Computed values

## amorphous InGaZnO4 of low density (5.24 g/cm³), O atom (of a hydroxyl; neighbours Zn at 2.08 Å (which has 4 O), In at 2.21 Å (6 O), In at 2.47 Å (6 O); H at 0.976 Å; 0.98 Å from the defect) at an O vacancy holding two H (charge +2; as one H on metal and a hydroxyl; the missing O was bonded to 1 In, 1 Ga and 1 Zn; nearest metals Ga at 1.6 Å, Zn at 2.0 Å, Zn at 3.0 Å, In at 3.0 Å and In at 3.6 Å)
r2SCAN ΔSCF results
remark: a learned potential made the glass; without the cell's charged background, about 0.2 eV higher per unit of positive charge
E_B(O 1s) − ⟨E_B(O 1s, defect-free film)⟩: 1.88 eV

## monoclinic ZrO2 in P21/c, F_i–H_i, charge -1, spin 1/2, about C1 symmetry, nucleus: Zr with 7 O at 2.06 to 2.28 Å, 3.34 Å from the atom with the most spin
HSE results
remark: hardly checked against measurements for such a metal; this charge is never the stable one; the orbital term is left out, and may be large; the isotropic part lacks core polarization
⁹¹Zr anisotropic hyperfine coupling constant b (A∥ = a + 2b): -1.13 MHz